Calculated properties

r2SCAN+rVV10 gives monoclinic potassium cerium chloride KCeCl₅ (C2/c) a volume per atom of 30.4 Å3/atom. r2SCAN+U predicts that orthorhombic calcium manganese tin oxide CaMnSnO₄ (Imma) has a volume per atom of 13.7 Å3/atom. r²SCAN predicts that BaPo(BO3)2 (R-3) has a volume per atom of 14.3 Å3/atom. r2SCAN+rVV10 predicts that K2PbSnSb2 (P3m1) has a volume per atom of 32.6 Å3/atom. r²SCAN gives tetragonal intermetallic Sc₄ZrZn (P4/mmm) a volume per atom of 22.6 Å3/atom. r²SCAN gives monoclinic intermetallic Ca₂Ag₂Au₃ (C2/m) a volume per atom of 21.6 Å3/atom. r²SCAN gives trigonal silver gold niobium sulfide AgAuNb₂S₄ (P-3m1) a volume per atom of 18.9 Å3/atom. r2SCAN+rVV10 predicts that monoclinic rubidium thulium yttrium telluride Rb₂TmYTe₄ (P2/m) has a volume per atom of 36.3 Å3/atom. r²SCAN predicts that La3Y2Ga3O12 (Ia-3d) has a volume per atom of 14.1 Å3/atom. r²SCAN predicts that tetragonal intermetallic Ti₅Nb₂Pt (I4/mmm) has a volume per atom of 16.6 Å3/atom. r²SCAN gives rhombohedral intermetallic SrNi₂Al (R-3m) a volume per atom of 19.7 Å3/atom. r²SCAN predicts that rhombohedral intermetallic CaMgAu₂ (R-3m) has a volume per atom of 22.1 Å3/atom. r²SCAN predicts that Ag8Al3 (C2/m) has a volume per atom of 16.6 Å3/atom. r²SCAN gives monoclinic Gd₃Si₂O₆Cl₅ (C2/m) a volume per atom of 20.0 Å3/atom. r²SCAN predicts that YPd6Au6 (Immm) has a volume per atom of 17.6 Å3/atom. r2SCAN+rVV10 predicts that monoclinic silver tin chloride AgSnCl₆ (C2/m) has a volume per atom of 25.3 Å3/atom.